Calculations on MnSnF6 (space group Fm-3m) with r2SCAN+U yield a distance to the next valence band of its spin of 0.39 eV.